Ag2HF3 (P-1) was studied in HSE06 hybrid DFT, where its computed least direct gap equals 2.91 eV.